the intermediate in the aqueous cleavage of the Si-O bond of Si(CH3)(OH)2-OSiH3 (a cluster model of a low-k organosilicate) by acid hydrolysis with H3O⁺ (no further explicit waters, etchant at 1 mol/L, associative path; at this point: adduct) was studied in ωB97M-V/SMD//B3LYP-D4, where its Si-O Wiberg bond order (bond to the leaving group) equals 0.35, its IAO charge on the central Si atom equals 1.81 e and its IAO charge on the leaving O equals -0.81 e.

the first intermediate in the aqueous cleavage of the Si-O bond of Si(OH)3-OSi(OH)2F (a cluster model of SiO2) by HF with H3O⁺ (3 further explicit waters, etchant at 1 mol/L, its parts already together, associative path; at this point: adduct) was studied in ωB97M-V/SMD//B3LYP-D4, where its Si-O Wiberg bond order (bond to the leaving group) equals 0.66, its IAO charge on the central Si atom equals 1.95 e, its IAO charge on the leaving O equals -1.02 e and its Wiberg index of the Si–F bond just formed equals 0.51.